Relaxed structures from a DFT study of interstitial O near the interface of SiO2 on Si0.5Ge0.5(001) strained to Si

They can include metastable forms and reference structures, such as a clean host or a free molecule. Learned potentials proposed many of the starting structures, and made any amorphous part.

A periodic cell (Ge44H6O70Si89, charge -2), relaxed in r2SCAN:
209
Lattice="10.8886 0 0 0 10.8886 0 0.5626 0.159 30.5215" pbc="T T T"
O 2.92 8.211 0.14
O 8.415 2.711 0.252
Si 4.473 4.189 0.556
Si 1.739 7.136 0.553
Si 3.995 9.378 0.595
Si 1.353 1.256 0.652
Si 7.338 1.562 0.73
Si 7.545 7.386 0.749
Si 9.195 9.139 0.713
Si 9.462 3.843 0.829
Si 2.853 5.427 1.815
Ge 5.662 8.27 1.925
Si 2.845 0.029 1.982
Ge 5.763 2.833 2.011
Si 8.321 5.53 2.009
Ge 0.18 8.261 1.951
Ge 0.143 2.666 2.126
Si 8.33 10.851 2.101
Ge 4.251 1.431 3.33
Si 1.571 4.117 3.349
Ge 4.234 6.799 3.277
Ge 9.743 6.827 3.417
Si 1.521 9.591 3.413
Ge 9.661 1.309 3.535
Si 7.032 4.186 3.47
Si 6.918 9.59 3.466
Si 2.898 8.204 4.723
Ge 5.552 0.04 4.848
Si 2.909 2.799 4.764
Si 8.345 2.792 4.841
Ge 0.198 5.416 4.826
Ge 5.562 5.462 4.82
Si 8.33 8.223 4.785
Ge 0.167 10.841 4.915
Ge 1.566 1.416 6.209
Ge 6.977 1.423 6.234
Si 4.198 4.116 6.228
Si 9.681 4.098 6.245
Ge 1.582 6.844 6.197
Ge 6.986 6.852 6.208
Si 4.17 9.541 6.202
Si 9.626 9.521 6.264
Ge 5.587 2.798 7.645
Si 2.868 5.448 7.637
Si 8.305 5.432 7.61
Ge 0.154 8.192 7.63
Ge 5.582 8.237 7.623
Si 2.845 10.878 7.616
Si 8.291 10.891 7.639
Ge 0.166 2.766 7.657
Ge 4.178 1.385 9.01
Ge 9.645 6.794 9.027
Si 1.508 9.554 9.039
Si 6.944 9.574 9.049
Ge 9.632 1.376 9.062
Si 1.541 4.109 9.053
Si 6.98 4.122 9.054
Ge 4.201 6.836 9.055
Si 2.873 2.764 10.446
Si 2.842 8.23 10.45
Si 8.286 8.19 10.395
Ge 5.539 10.912 10.447
Si 8.291 2.776 10.471
Ge 5.59 5.438 10.473
Ge 11.017 5.403 10.455
Ge 11.011 10.86 10.476
Ge 1.52 6.804 11.848
Si 9.575 9.502 11.822
Ge 1.538 1.381 11.859
Ge 6.895 1.423 11.879
Si 4.202 4.089 11.871
Si 9.639 4.089 11.887
Ge 6.986 6.839 11.874
Si 4.149 9.596 11.859
Ge 10.928 8.132 13.218
Ge 5.557 8.267 13.207
Si 8.191 10.82 13.185
Ge 11.03 2.739 13.274
Si 2.879 5.425 13.258
Si 8.312 5.431 13.296
Si 2.835 10.906 13.33
Ge 5.532 2.805 13.383
Ge 9.561 1.263 14.528
Ge 4.233 6.867 14.623
Si 1.416 9.468 14.564
Si 1.548 4.09 14.66
Si 6.88 9.559 14.69
Ge 4.136 1.407 14.842
Si 6.985 4.161 14.753
Ge 9.604 6.797 14.775
Si 10.887 10.73 15.889
Si 8.319 2.665 15.997
Si 2.754 8.175 15.961
Ge 11.078 5.386 16.107
Ge 5.775 5.724 16.119
Si 8.216 8.242 16.102
Si 2.962 3.001 16.231
Ge 5.57 10.891 16.209
O 1.028 0.899 16.6
Si 10.031 3.608 17.273
Si 4.183 4.613 17.345
Si 1.776 6.595 17.399
Si 3.93 9.583 17.371
Si 9.387 9.755 17.399
Si 7.255 1.179 17.475
O 2.244 2.664 17.722
Si 0.753 1.996 17.769
Ge 6.903 7.169 17.792
O 3.023 5.651 17.893
O 8.361 10.937 17.928
H 3.006 10.537 18.045
O 4.974 3.974 18.603
H 9.574 4.019 18.61
O 1.062 7.224 18.714
O 9.944 8.951 18.71
O 6.747 2.013 18.778
Si 5.271 8.514 18.912
O 11.165 1.19 19.077
Si 6.228 3.404 19.447
O 9.555 6.389 19.429
O 7.465 4.47 19.48
Si 10.585 7.657 19.472
Si 7.976 6.014 19.686
O 5.836 9.815 19.733
O 4.706 7.446 20.02
Si 10.858 1.143 20.681
O 5.653 3.145 20.904
O 9.275 1.007 20.997
O 10.97 8.091 20.966
O 7.748 6.376 21.249
O 0.702 10.688 21.233
O 0.596 2.503 21.252
Si 5.614 10.316 21.282
O 4.712 0.754 21.373
Si 4.495 7.57 21.643
O 3.159 2.764 21.818
O 7.069 10.602 21.848
Si 4.689 2.29 21.896
O 2.993 7.068 21.95
O 4.786 9.123 22.019
Si 10.954 9.382 21.966
O 1.514 4.786 22.08
Si 8.561 0.179 22.252
Si 1.654 3.16 22.297
O 9.419 9.679 22.346
O 5.525 6.652 22.459
Si 7.028 6.115 22.706
Si 2.338 5.913 22.898
O 7.032 4.552 23.096
O 5.349 2.48 23.344
O 0.939 9.061 23.273
O 8.582 1.042 23.548
O 3.545 5.138 23.622
O 1.402 2.656 23.785
O 7.715 6.984 23.88
O 1.425 6.611 24.022
H 0.563 2.403 24.247
Si 6.355 3.484 24.156
Si 0.742 7.997 24.483
O 10.072 7.722 24.674
O 7.397 2.669 25.006
O 5.448 4.373 25.169
Si 4.025 5.117 25.163
Si 8.644 7.22 25.198
Si 8.384 1.335 25.252
O 10.057 1.813 25.291
O 7.395 10.778 25.358
O 4.228 6.643 25.669
O 1.39 8.559 25.832
O 2.874 4.377 25.981
O 8.804 5.811 25.98
O 5.579 8.871 26.12
O 8.071 8.343 26.205
Si 7.035 9.6 26.366
H 2.821 10.576 26.365
O 0.862 2.747 26.769
Si 4.714 7.686 26.803
O 8.543 1.439 26.937
Si 10.104 2.143 26.947
Si 2.233 9.37 26.955
Si 2.116 3.586 27.167
Si 9.124 5.188 27.445
O 9.577 3.676 27.47
O 3.41 8.37 27.49
O 3.268 2.635 27.83
O 5.477 4.158 27.91
O 5.558 6.839 27.92
O 6.967 10.086 27.933
O 10.333 6.106 28.111
O 10.642 1.106 28.213
O 5.512 1.467 28.239
O 1.263 9.77 28.188
O 1.798 4.76 28.267
O 7.776 5.414 28.349
Si 4.712 2.843 28.474
Si 6.184 5.478 28.536
Si 6.292 0.241 28.938
Si 0.67 5.59 29.032
Si 11.144 10.736 29.016
O 9.988 9.76 29.677
O 1.453 6.821 29.769
H 7.806 7.299 29.847
O 5.189 10.281 29.824
O 7.346 0.887 29.987
O 4.543 3.152 30.079
H 2.508 2.316 30.187
O 10.911 4.651 30.181
O 5.847 5.441 30.155
O 1.014 0.305 30.402

A periodic cell (Ge44H6O70Si89), relaxed in r2SCAN:
209
Lattice="10.8886 0 0 0 10.8886 0 0.5626 0.159 30.5215" pbc="T T T"
O 2.86 8.145 0.139
O 8.407 2.646 0.272
Si 1.681 7.075 0.584
Si 3.945 9.295 0.631
Si 1.31 1.181 0.712
Si 4.349 4.15 0.651
Si 7.291 1.536 0.766
Si 7.489 7.307 0.776
Si 9.123 9.056 0.77
Si 9.476 3.756 0.869
Si 2.771 5.391 1.894
Ge 5.711 2.794 2.034
Si 8.319 5.466 2.01
Ge 0.132 8.208 1.978
Ge 5.616 8.198 1.954
Si 2.824 10.853 2.01
Si 8.27 10.799 2.116
Ge 0.124 2.594 2.192
Ge 4.193 6.75 3.321
Ge 4.222 1.377 3.359
Si 1.526 4.064 3.414
Ge 9.711 6.769 3.443
Si 1.489 9.536 3.434
Si 7.013 4.139 3.474
Si 6.873 9.534 3.488
Ge 9.616 1.237 3.563
Si 2.892 2.752 4.796
Ge 5.553 5.419 4.835
Si 2.871 8.164 4.753
Si 8.304 8.179 4.799
Si 8.318 2.745 4.855
Ge 0.164 5.376 4.868
Ge 0.145 10.791 4.935
Ge 5.53 10.886 4.873
Ge 1.546 1.373 6.226
Si 4.194 4.073 6.244
Ge 1.564 6.804 6.221
Ge 6.968 6.815 6.224
Si 4.15 9.504 6.223
Ge 6.96 1.382 6.251
Si 9.653 4.051 6.265
Si 9.609 9.472 6.278
Si 2.868 5.415 7.646
Si 8.294 5.402 7.622
Ge 0.147 8.16 7.647
Ge 5.574 8.208 7.634
Si 2.836 10.848 7.631
Si 8.289 10.858 7.647
Ge 0.157 2.734 7.668
Ge 5.585 2.765 7.661
Ge 4.177 1.355 9.017
Ge 9.643 6.761 9.033
Si 1.506 9.525 9.049
Ge 9.631 1.344 9.069
Si 1.543 4.078 9.056
Si 6.979 4.094 9.062
Ge 4.201 6.807 9.061
Si 6.944 9.545 9.054
Si 2.886 2.745 10.447
Si 8.297 8.17 10.394
Ge 5.55 10.893 10.448
Si 8.305 2.758 10.471
Ge 5.601 5.421 10.474
Ge 11.03 5.382 10.454
Si 2.852 8.209 10.452
Ge 11.023 10.843 10.48
Ge 1.534 6.783 11.843
Si 9.592 9.484 11.817
Ge 1.558 1.363 11.855
Ge 6.911 1.411 11.871
Si 4.217 4.077 11.867
Si 9.66 4.07 11.885
Ge 7.004 6.82 11.869
Si 4.166 9.577 11.854
Ge 10.955 8.12 13.208
Ge 5.586 8.256 13.195
Si 8.221 10.82 13.167
Ge 11.068 2.736 13.266
Si 2.902 5.417 13.251
Si 8.341 5.423 13.286
Si 2.863 10.896 13.321
Ge 5.561 2.805 13.371
Ge 9.602 1.26 14.505
Si 1.451 9.453 14.549
Ge 4.26 6.861 14.608
Si 1.585 4.085 14.658
Si 7.02 4.158 14.742
Si 6.914 9.561 14.659
Ge 4.169 1.409 14.818
Ge 9.64 6.785 14.762
Si 10.933 10.73 15.861
Si 8.378 2.673 15.971
Si 2.801 8.179 15.953
Ge 11.125 5.393 16.104
Ge 5.805 5.725 16.101
Si 8.268 8.263 16.061
Si 3.016 3.001 16.219
Ge 5.619 10.907 16.169
O 1.085 0.883 16.583
Si 10.091 3.603 17.26
Si 4.229 4.613 17.345
Si 3.966 9.629 17.336
Si 7.316 1.18 17.422
Si 1.835 6.597 17.389
Si 9.439 9.768 17.369
Si 0.813 1.992 17.734
O 2.305 2.651 17.715
Ge 6.922 7.226 17.725
O 3.07 5.646 17.905
O 8.412 10.943 17.916
H 3.048 10.582 18.02
O 5.018 3.977 18.619
H 9.679 3.988 18.621
O 6.82 2.025 18.73
O 1.134 7.243 18.71
O 10.01 8.989 18.699
Si 5.33 8.598 18.866
O 11.236 1.192 19.065
O 7.572 4.521 19.32
Si 6.352 3.446 19.352
O 9.611 6.432 19.404
Si 10.652 7.687 19.433
Si 8.018 6.077 19.551
O 5.94 9.893 19.7
O 4.735 7.582 20.018
Si 10.98 1.215 20.66
O 5.934 3.221 20.88
O 11.043 8.121 20.943
O 9.395 1.177 21.058
O 7.696 6.426 21.111
O 0.769 2.573 21.181
Si 5.662 10.464 21.197
O 4.747 0.897 21.271
O 0.747 10.743 21.272
O 3.35 3.045 21.541
Si 4.537 7.753 21.621
Si 4.821 2.442 21.748
O 7.085 10.855 21.827
O 1.623 4.966 21.93
Si 10.964 9.411 21.916
O 3.034 7.29 21.992
O 4.861 9.299 22.003
Si 1.854 3.35 22.082
Si 8.625 0.241 22.153
O 9.393 9.705 22.193
O 5.538 6.822 22.468
Si 7.051 6.29 22.59
Si 2.381 6.073 22.834
O 7.035 4.768 23.136
O 5.361 2.633 23.265
O 0.802 9.112 23.32
O 8.71 0.926 23.602
O 1.606 2.807 23.58
O 3.552 5.264 23.61
O 7.846 7.24 23.637
O 1.421 6.664 23.98
Si 6.312 3.666 24.086
H 2.039 3.237 24.325
Si 0.737 8.022 24.508
O 7.419 2.816 24.882
O 10.119 7.623 24.876
Si 8.069 1.352 25.013
Si 8.542 7.604 25.042
O 5.399 4.417 25.189
Si 3.965 5.141 25.161
O 6.891 0.314 25.474
O 8.087 8.984 25.737
O 2.785 4.219 25.81
O 4.085 6.599 25.835
O 1.459 8.598 25.816
O 9.304 1.422 26.061
O 8.702 5.235 26.056
O 8.05 6.553 26.222
O 5.541 8.828 26.157
Si 6.828 9.816 26.32
H 2.826 10.623 26.449
O 0.768 2.676 26.64
Si 4.661 7.67 26.904
Si 2.226 9.399 26.992
Si 2.044 3.564 27.095
Si 10.217 2.125 27.188
O 3.393 8.419 27.576
Si 8.976 4.961 27.671
O 3.116 2.612 27.835
O 9.426 3.414 27.767
O 5.254 4.178 27.943
O 6.91 10.241 27.885
O 5.535 6.844 27.998
O 1.631 4.773 28.073
O 10.157 5.936 28.239
O 1.188 9.788 28.171
O 10.481 1.023 28.337
O 5.371 1.48 28.308
Si 4.545 2.844 28.548
O 7.619 5.189 28.5
Si 6.032 5.437 28.632
Si 6.171 0.255 29.01
Si 0.602 5.508 29.073
Si 11.08 10.629 29.121
O 9.922 9.65 29.701
O 1.413 6.724 29.769
O 5.139 10.199 29.832
H 7.754 7.246 29.864
O 7.281 0.919 29.97
O 4.364 3.156 30.13
H 2.396 2.196 30.171
O 10.99 4.453 30.181
O 5.68 5.421 30.223
O 0.939 0.229 30.466

A periodic cell (Ge44H6O70Si89), relaxed in r2SCAN:
209
Lattice="10.8886 0 0 0 10.8886 0 0.5626 0.159 30.5215" pbc="T T T"
O 2.862 8.135 0.148
O 8.39 2.629 0.272
Si 1.688 7.056 0.581
Si 3.938 9.287 0.647
Si 1.306 1.129 0.687
Si 4.364 4.17 0.658
Si 7.278 1.518 0.767
Si 9.434 3.772 0.842
Si 7.465 7.288 0.827
Si 9.103 9.017 0.823
Si 2.785 5.398 1.906
Ge 5.701 2.78 2.035
Si 8.291 5.442 2.043
Ge 0.129 8.171 1.988
Ge 5.601 8.202 1.984
Si 2.811 10.835 2.023
Ge 0.127 2.605 2.124
Si 8.261 10.793 2.128
Ge 4.186 6.752 3.345
Ge 4.211 1.366 3.362
Si 1.524 4.049 3.397
Si 1.477 9.515 3.442
Ge 9.627 1.254 3.533
Si 6.99 4.118 3.496
Ge 9.703 6.744 3.458
Si 6.869 9.534 3.507
Si 2.883 2.743 4.794
Si 2.861 8.159 4.771
Si 8.301 8.169 4.807
Si 8.319 2.734 4.855
Ge 0.166 5.354 4.869
Ge 5.542 5.412 4.851
Ge 0.133 10.793 4.923
Ge 5.521 10.883 4.884
Ge 1.539 1.362 6.225
Si 4.181 4.064 6.25
Ge 1.557 6.79 6.228
Ge 6.965 6.805 6.232
Si 4.145 9.498 6.234
Ge 6.961 1.374 6.255
Si 9.651 4.039 6.269
Si 9.605 9.471 6.276
Si 8.294 5.393 7.626
Ge 0.142 8.156 7.646
Ge 5.571 8.2 7.64
Si 2.831 10.843 7.636
Ge 0.154 2.723 7.672
Ge 5.584 2.76 7.662
Si 2.862 5.406 7.655
Si 8.284 10.849 7.652
Ge 4.175 1.35 9.018
Ge 9.641 6.757 9.035
Ge 9.628 1.336 9.072
Si 1.537 4.068 9.061
Si 6.978 4.088 9.066
Ge 4.198 6.799 9.065
Si 1.503 9.518 9.052
Si 6.941 9.538 9.059
Si 2.884 2.739 10.45
Si 8.295 8.164 10.397
Ge 5.547 10.888 10.45
Si 8.303 2.751 10.474
Ge 5.6 5.415 10.477
Ge 11.027 5.377 10.456
Si 2.852 8.204 10.455
Ge 11.021 10.836 10.483
Ge 1.535 6.777 11.844
Si 9.589 9.478 11.818
Ge 1.557 1.356 11.857
Ge 6.908 1.405 11.872
Si 4.217 4.071 11.868
Si 9.659 4.065 11.888
Ge 7.003 6.815 11.873
Si 4.165 9.571 11.859
Ge 10.954 8.115 13.206
Ge 5.588 8.253 13.201
Si 8.216 10.812 13.168
Ge 11.069 2.731 13.268
Si 2.906 5.414 13.253
Si 8.341 5.419 13.29
Si 2.863 10.891 13.324
Ge 5.562 2.8 13.372
Ge 9.598 1.253 14.5
Si 1.451 9.445 14.547
Ge 4.266 6.854 14.614
Si 1.589 4.083 14.657
Si 7.019 4.154 14.743
Si 6.915 9.555 14.67
Ge 4.172 1.405 14.819
Ge 9.642 6.785 14.762
Si 10.936 10.731 15.854
Si 8.377 2.668 15.968
Si 2.8 8.173 15.951
Ge 11.129 5.394 16.098
Ge 5.817 5.724 16.111
Si 8.278 8.261 16.071
Si 3.028 3.004 16.216
Ge 5.619 10.905 16.177
O 1.092 0.905 16.541
Si 10.088 3.611 17.25
Si 3.965 9.619 17.334
Si 7.319 1.182 17.428
Si 4.239 4.614 17.352
Si 1.837 6.593 17.39
Si 9.449 9.774 17.375
Si 0.815 2.002 17.703
O 2.309 2.654 17.708
Ge 6.944 7.214 17.745
O 3.073 5.644 17.907
O 8.415 10.943 17.919
H 3.047 10.566 18.027
O 5.029 3.984 18.63
H 9.671 3.992 18.611
O 6.832 2.034 18.736
O 1.133 7.237 18.709
O 10.014 8.99 18.705
Si 5.334 8.581 18.855
O 11.23 1.18 19.016
Si 6.356 3.447 19.371
O 7.575 4.525 19.372
O 9.618 6.44 19.444
Si 10.661 7.693 19.444
Si 8.028 6.079 19.61
O 5.935 9.881 19.683
O 4.752 7.558 20.008
Si 10.983 1.222 20.61
O 5.922 3.204 20.892
O 11.071 8.142 20.943
O 9.4 1.163 21.005
O 0.758 2.592 21.118
O 7.735 6.412 21.185
Si 5.679 10.435 21.19
O 0.781 10.77 21.227
O 4.763 0.867 21.279
O 3.338 3.007 21.54
Si 4.549 7.724 21.61
Si 4.812 2.413 21.752
O 7.118 10.802 21.796
O 1.622 4.963 21.891
Si 11.024 9.445 21.902
Si 1.837 3.345 22.047
O 3.04 7.277 21.967
O 4.891 9.264 21.998
Si 8.647 0.243 22.123
O 9.46 9.737 22.226
O 5.526 6.771 22.459
Si 7.04 6.26 22.645
Si 2.371 6.067 22.804
O 7.026 4.729 23.178
O 5.342 2.596 23.272
O 0.931 9.163 23.274
O 8.691 0.995 23.539
O 1.546 2.804 23.539
O 3.527 5.245 23.59
O 7.752 7.207 23.754
O 1.405 6.675 23.94
Si 6.285 3.622 24.11
H 1.97 3.223 24.295
Si 0.77 8.067 24.448
O 10.114 7.776 24.714
O 7.371 2.767 24.93
Si 8.076 1.32 24.987
Si 3.928 5.12 25.142
Si 8.588 7.548 25.093
O 5.352 4.376 25.196
O 6.948 0.218 25.419
O 2.728 4.222 25.787
O 4.072 6.579 25.808
O 1.463 8.587 25.796
O 8.104 8.864 25.894
O 9.339 1.339 26.002
O 8.452 6.314 26.123
O 5.534 8.807 26.122
Si 6.839 9.765 26.328
H 2.732 10.633 26.547
O 0.809 2.553 26.618
O 9.294 4.065 26.786
Si 4.652 7.655 26.868
Si 2.2 9.348 27.017
Si 2.002 3.552 27.074
Si 10.282 1.947 27.151
Si 8.898 5.529 27.441
O 3.398 8.394 27.558
O 3.123 2.684 27.839
O 9.475 3.158 27.949
O 6.864 10.245 27.878
O 5.331 4.167 27.962
O 1.483 4.751 28.008
O 5.519 6.844 27.975
O 10.169 6.187 28.21
O 1.177 9.59 28.244
O 10.525 0.829 28.273
O 5.334 1.482 28.338
O 7.651 5.364 28.441
Si 4.55 2.872 28.561
Si 6.054 5.464 28.633
Si 6.144 0.252 29.017
Si 0.546 5.568 29.033
Si 11.083 10.488 29.151
O 1.469 6.693 29.746
O 9.894 9.564 29.743
O 5.124 10.191 29.846
H 7.737 7.263 29.911
O 7.268 0.902 29.971
H 2.418 2.079 30.107
O 4.332 3.204 30.134
O 10.855 4.56 30.137
O 5.726 5.423 30.227
O 0.925 11.044 30.478

A periodic cell (Ge44H6O70Si89), relaxed in r2SCAN:
209
Lattice="10.8886 0 0 0 10.8886 0 0.5626 0.159 30.5215" pbc="T T T"
O 2.866 8.197 0.139
O 8.375 2.685 0.365
Si 1.688 7.089 0.434
Si 4.414 4.149 0.51
Si 1.278 1.195 0.603
Si 3.939 9.358 0.584
Si 7.299 1.526 0.739
Si 7.485 7.313 0.692
Si 9.119 9.084 0.653
Si 9.441 3.849 0.792
Si 2.814 5.411 1.795
Ge 0.119 8.201 1.893
Ge 5.626 8.229 1.899
Ge 5.685 2.786 2.006
Si 8.265 5.497 2.013
Si 2.788 10.896 1.976
Ge 0.131 2.651 2.093
Si 8.307 10.797 2.106
Ge 4.193 6.777 3.244
Ge 4.2 1.391 3.328
Si 1.544 4.094 3.322
Si 6.974 4.145 3.436
Ge 9.7 6.796 3.392
Si 1.469 9.535 3.355
Si 6.885 9.544 3.448
Ge 9.646 1.294 3.485
Si 2.866 8.181 4.721
Si 2.875 2.779 4.769
Si 8.313 2.764 4.831
Ge 0.176 5.396 4.81
Ge 5.532 5.452 4.813
Si 8.306 8.193 4.79
Ge 5.529 10.9 4.839
Ge 0.141 10.808 4.891
Ge 1.538 1.382 6.19
Ge 6.957 1.392 6.218
Si 4.179 4.1 6.213
Si 9.661 4.078 6.219
Ge 1.558 6.817 6.184
Ge 6.963 6.825 6.201
Si 4.151 9.521 6.188
Si 9.606 9.504 6.249
Ge 5.581 2.785 7.641
Si 2.86 5.437 7.643
Si 8.301 5.417 7.612
Ge 0.148 8.18 7.63
Ge 5.565 8.221 7.626
Si 2.84 10.866 7.62
Si 8.284 10.88 7.645
Ge 0.147 2.748 7.651
Ge 4.175 1.379 9.003
Si 1.534 4.092 9.041
Si 6.978 4.108 9.046
Ge 9.641 6.787 9.02
Si 1.507 9.542 9.034
Si 6.939 9.56 9.043
Ge 9.625 1.367 9.061
Ge 4.194 6.825 9.055
Si 8.292 8.186 10.402
Si 2.88 2.763 10.451
Si 8.295 2.773 10.481
Ge 5.6 5.437 10.475
Ge 11.027 5.404 10.457
Si 2.846 8.226 10.463
Ge 5.546 10.913 10.451
Ge 11.022 10.861 10.479
Si 9.592 9.501 11.82
Ge 1.555 1.378 11.858
Ge 6.902 1.426 11.883
Si 4.214 4.094 11.87
Si 9.653 4.091 11.887
Ge 1.531 6.798 11.855
Ge 6.998 6.836 11.876
Si 4.162 9.595 11.86
Ge 10.953 8.14 13.23
Ge 5.578 8.27 13.217
Si 8.215 10.828 13.183
Ge 11.063 2.752 13.277
Si 2.906 5.435 13.273
Si 8.336 5.442 13.303
Si 2.861 10.914 13.339
Ge 5.55 2.821 13.392
Ge 9.596 1.274 14.511
Ge 4.26 6.877 14.643
Si 1.458 9.47 14.575
Si 1.584 4.1 14.672
Si 6.912 9.567 14.685
Ge 4.16 1.423 14.844
Si 7.009 4.181 14.761
Ge 9.633 6.805 14.781
Si 10.925 10.748 15.881
Si 8.373 2.69 15.978
Si 2.806 8.201 15.996
Ge 11.125 5.413 16.116
Ge 5.81 5.749 16.147
Si 8.254 8.262 16.103
Ge 5.614 10.917 16.195
Si 3.002 3.015 16.258
O 1.059 0.925 16.587
Si 10.074 3.635 17.269
Si 7.314 1.202 17.44
Si 4.227 4.626 17.383
Si 1.824 6.616 17.425
Si 3.984 9.638 17.392
Si 9.435 9.777 17.394
O 2.276 2.67 17.738
Si 0.78 2.011 17.766
Ge 6.942 7.222 17.807
O 3.061 5.661 17.92
O 8.406 10.957 17.913
H 3.051 10.607 18.032
O 5.028 4 18.643
H 9.629 4.045 18.609
O 6.821 2.054 18.73
O 1.111 7.25 18.734
O 10.001 8.989 18.706
Si 5.355 8.616 18.944
O 11.159 1.198 19.062
Si 6.341 3.449 19.411
O 7.562 4.525 19.401
O 9.604 6.452 19.473
Si 10.643 7.71 19.49
Si 8.026 6.067 19.693
O 5.974 9.905 19.76
O 4.772 7.577 20.064
Si 10.937 1.261 20.681
O 5.887 3.169 20.905
O 11.049 8.183 20.968
O 9.366 1.228 21.109
O 0.735 2.643 21.107
O 4.702 0.857 21.291
O 7.741 6.38 21.252
Si 5.681 10.467 21.276
O 0.734 10.801 21.275
O 3.292 3.03 21.482
Si 4.572 7.723 21.685
Si 4.743 2.41 21.766
O 1.603 5.002 21.914
O 7.084 10.921 21.9
O 3.053 7.291 22.003
Si 10.971 9.473 21.96
Si 1.815 3.385 22.06
O 4.925 9.264 22.06
Si 8.63 0.298 22.249
O 9.398 9.759 22.221
O 5.545 6.752 22.503
Si 7.046 6.195 22.734
Si 2.354 6.094 22.85
O 6.983 4.636 23.161
O 5.221 2.603 23.287
O 0.855 9.178 23.329
O 1.558 2.79 23.527
O 3.491 5.251 23.628
O 8.758 0.978 23.69
O 7.767 7.079 23.857
O 1.391 6.714 23.966
Si 6.216 3.578 24.136
H 1.776 3.253 24.342
Si 0.717 8.074 24.516
O 10.083 7.744 24.787
O 7.209 2.649 24.961
Si 8.054 1.287 25.129
O 5.325 4.403 25.199
Si 3.893 5.128 25.187
Si 8.604 7.321 25.253
O 6.983 10.966 25.432
O 4.028 6.592 25.843
O 1.45 8.614 25.832
O 2.712 4.245 25.858
O 8.057 8.643 26.026
O 9.569 3.854 26.164
O 8.528 6.068 26.194
O 5.477 8.814 26.166
O 9.139 1.381 26.294
Si 6.864 9.649 26.359
H 2.875 10.606 26.459
O 0.805 2.587 26.688
Si 4.62 7.651 26.911
Si 2.221 9.414 27.007
Si 2.039 3.474 27.126
Si 10.07 2.484 27.16
Si 9.119 4.933 27.337
O 3.362 8.4 27.616
O 3.207 2.524 27.749
O 5.28 4.18 27.88
O 6.912 10.151 27.92
O 10.317 5.97 28.01
O 5.546 6.825 27.972
O 1.191 9.851 28.179
O 10.459 1.162 28.337
O 5.501 1.505 28.252
O 1.726 4.583 28.27
O 7.707 5.151 28.292
Si 4.609 2.832 28.449
O 9.606 3.53 28.372
Si 6.163 5.409 28.495
Si 6.214 0.25 28.961
Si 0.621 5.525 28.967
Si 11.027 10.761 29.014
O 1.509 6.782 29.598
O 9.893 9.713 29.631
H 7.768 7.178 29.793
O 5.113 10.286 29.821
O 7.305 0.866 29.992
H 2.415 2.181 30.067
O 4.407 3.13 30.058
O 5.826 5.368 30.136
O 10.976 4.826 30.343
O 0.883 0.229 30.462
